When a titanium interstitial (Ti(i)) in ordered In0.25Al0.75As in P-43m (an ordered alloy) is calculated with r2SCAN (remark: the spin is unsure; a lower state may be missing), the on-site magnetic moment of Ti in the +1 charge state, integrated over the PAW sphere is 1.86 μ_B.